Computed values

At the DFT (r2SCAN) level, the (111) facet of Ta7Ru16Al9 (Fm-3m) shows a surface energy per unit area of 3.3 J/m^2.
According to hybrid DFT (HSE06), MgCd3S4 (Pmn2_1) has a calculated minimum direct energy gap of 2.79 eV and a calculated E_g (with SOC) of 2.77 eV.